First-principles data

formula  system  method  remark  E_pot − E_pot(slab at rest, projectile at ∞) [eV]
clean Si(100)-p(2×2) with buckled dimers  one impact of a neutral 25 eV Kr atom, perpendicular incidence, nominal impact point 0.1 Å from the topmost Si, incidence axis 0.10 Å from Si in the top layer and 1.82 Å from Si 1.4 Å below that layer, T_s = 0 K, evaluated at the projectile's force maximum  DFT (r2SCAN)  not checked against measurements; one trajectory, not a mean  5.96